## CrRh4AuGa2 [P4/mmm]
r²SCAN + spin-orbit coupling results
orbital moment μ_L of Cr for spins parallel to the c axis: -0.005 μB
m_orb(Cr) for M ∥ a: 0.010 μB

## Ta4FeSi [P4/mcc]
r²SCAN + spin-orbit coupling results
m_orb(Ta) for M ∥ a: 0.011 μB

## ScMnC [C2/m, No. 12]
r²SCAN + spin-orbit coupling results
m_L(Mn) with the spin axis along [0.80 0 1]: 0.004 μB
m_L(C) with the spin axis along [0.80 0 1]: -0.001 μB
m_L(Mn) with the spin axis along [−0.41 0 1]: 0.003 μB
m_L(C) with the spin axis along [−0.41 0 1]: -0.002 μB

## ScMnRu₂ [P4/mmm, No. 123]
r²SCAN + spin-orbit coupling results
orbital moment μ_L of Sc for spins parallel to the c axis: 0.003 μB
orbital moment μ_L of Ru for spins parallel to the c axis: 0.052 μB
m_orb(Sc) for M ∥ a: 0.003 μB
m_orb(Mn) for M ∥ a: 0.026 μB
m_orb(Ru) for M ∥ a: 0.040 μB

## KBeVTe₃ [P2₁/m, No. 11]
r²SCAN + spin-orbit coupling results
m_L(V) with the spin axis along [1 0 0.69]: -0.003 μB

## LaSc₂Co [P4/mmm, No. 123]
r²SCAN + spin-orbit coupling results
orbital moment μ_L of La for spins parallel to the c axis: 0.004 μB
orbital moment μ_L of Sc for spins parallel to the c axis: -0.007 μB
m_orb(Co) for M ∥ a: 0.050 μB

## MgMnRh₄Ga₂ [P4/mmm, No. 123]
r²SCAN + spin-orbit coupling results
μ_orb of Mn (spins ∥ b): 0.024 μB
orbital moment μ_L of Mn for spins parallel to the c axis: 0.023 μB

## Fe2Pt2Cu3 [C2/m]
r²SCAN + spin-orbit coupling results
μ_orb of Fe (spins ∥ b): 0.053 μB
m_L(Fe) with the spin axis along [−0.60 0 1]: 0.043 μB
m_L(Pt) with the spin axis along [−0.60 0 1]: 0.083 μB

## MnFe₂Ir [P4/mmm, No. 123]
r²SCAN + spin-orbit coupling results
orbital moment μ_L of Ir for spins parallel to the c axis: 0.078 μB
m_orb(Ir) for M ∥ a: 0.046 μB

## V₃CrIn₂C₂ [P3m1, No. 156]
r²SCAN + spin-orbit coupling results
orbital moment μ_L of Cr for spins parallel to the c axis: -0.009 μB
m_orb(Cr) for M ∥ a: -0.012 μB

## NaMnF3 [Pnma]
r²SCAN + spin-orbit coupling results
orbital moment μ_L of Mn for spins parallel to the c axis: 0.002 μB
μ_orb of Mn (spins ∥ b): 0.002 μB

## Ni₄PdCu [C2/m, No. 12]
r²SCAN + spin-orbit coupling results
m_L(Pd) with the spin axis along [0.05 0 1]: 0.016 μB
m_L(Cu) with the spin axis along [0.05 0 1]: 0.003 μB
μ_orb of Pd (spins ∥ b): 0.019 μB
μ_orb of Cu (spins ∥ b): 0.002 μB

## MnCuAu₂ [Pmmn, No. 59]
r²SCAN + spin-orbit coupling results
μ_orb of Mn (spins ∥ b): -0.009 μB
orbital moment μ_L of Mn for spins parallel to the c axis: 0.003 μB

## FeCoPt₂ [Pmm2, No. 25]
r²SCAN + spin-orbit coupling results
μ_orb of Fe (spins ∥ b): 0.084 μB
μ_orb of Co (spins ∥ b): 0.086 μB
orbital moment μ_L of Fe for spins parallel to the c axis: 0.085 μB
orbital moment μ_L of Co for spins parallel to the c axis: 0.077 μB

## CoNi₅ [Amm2, No. 38]
r²SCAN + spin-orbit coupling results
μ_orb of Co (spins ∥ b): 0.074 μB

## TiCoRh₄Zn₂ [P4/mmm, No. 123]
r²SCAN + spin-orbit coupling results
orbital moment μ_L of Rh for spins parallel to the c axis: 0.029 μB
m_orb(Rh) for M ∥ a: 0.024 μB

## Ti2Mn3Ge [R-3m]
r²SCAN + spin-orbit coupling results
m_L(Ti) with the spin axis along [0.18 0.37 1]: -0.011 μB
m_L(Mn) with the spin axis along [0.18 0.37 1]: 0.009 μB
m_orb(Ti) for M ∥ a: -0.013 μB
m_orb(Mn) for M ∥ a: 0.008 μB

## ZrMnZn₁₇ [R3m, No. 160]
r²SCAN + spin-orbit coupling results
orbital moment μ_L of Mn for spins parallel to the c axis: 0.009 μB
m_orb(Mn) for M ∥ a: 0.010 μB

## VMn₃Ir₁₂ [P4/mmm, No. 123]
r²SCAN + spin-orbit coupling results
orbital moment μ_L of V for spins parallel to the c axis: -0.019 μB
m_orb(V) for M ∥ [110]: -0.013 μB

## Sr₂Mn(OH)₆ [P2₁/c, No. 14]
r²SCAN + spin-orbit coupling results
μ_orb of Mn (spins ∥ b): 0.002 μB
m_orb(Mn) for M ∥ [3 0 −2]: 0.002 μB

## Na₃HfV₂S₆ [C2/m, No. 12]
r²SCAN + spin-orbit coupling results
m_L(V) with the spin axis along [1 0.12 0.90]: -0.032 μB
m_L(V) with the spin axis along [−0.19 1 −0.30]: -0.026 μB

## Y2MnO2Se2 [C2/m]
r²SCAN + spin-orbit coupling results
m_L(Mn) with the spin axis along [1 −0.07 0.64]: 0.011 μB
m_L(Mn) with the spin axis along [0.11 0 1]: 0.005 μB

## CuCoOS [P2₁/m, No. 11]
r²SCAN + spin-orbit coupling results
μ_orb of S (spins ∥ b): 0.004 μB

## V₂CrGe₆ [C222, No. 21]
r²SCAN + spin-orbit coupling results
orbital moment μ_L of Cr for spins parallel to the c axis: -0.002 μB
μ_orb of Cr (spins ∥ b): 0.002 μB

## NiPt₆Al₂ [Fmmm, No. 69]
r²SCAN + spin-orbit coupling results
orbital moment μ_L of Ni for spins parallel to the c axis: -0.004 μB

## NH4FeBP2O8(OH) [P21/c]
r²SCAN + spin-orbit coupling results
m_L(Fe) with the spin axis along [1 0 −0.80]: 0.013 μB
μ_orb of Fe (spins ∥ b): 0.014 μB

## C10H8Cl2MnN2 [Pban]
r²SCAN + spin-orbit coupling results
m_orb(Mn) for M ∥ a: 0.004 μB
μ_orb of Mn (spins ∥ b): 0.003 μB

## Fe2CoRh6 [Fmmm]
r²SCAN + spin-orbit coupling results
μ_orb of Fe (spins ∥ b): 0.058 μB
m_orb(Fe) for M ∥ a: 0.064 μB
m_orb(Co) for M ∥ a: 0.097 μB

## ferric arsenate (FeAsO₄) [P6₄22, No. 181]
r²SCAN + spin-orbit coupling results
orbital moment μ_L of Fe for spins parallel to the c axis: 0.013 μB
m_orb(Fe) for M ∥ a: 0.013 μB

## Ni2RhZn [I4/mmm]
r²SCAN + spin-orbit coupling results
orbital moment μ_L of Rh for spins parallel to the c axis: 0.020 μB
m_orb(Rh) for M ∥ a: 0.042 μB

## TiMoCo₆ [Pmm2, No. 25]
r²SCAN + spin-orbit coupling results
m_orb(Mo) for M ∥ a: 0.002 μB
μ_orb of Mo (spins ∥ b): 0.002 μB

## Co₅Al [C2/m, No. 12]
r²SCAN + spin-orbit coupling results
m_L(Al) with the spin axis along [−0.05 0 1]: -0.001 μB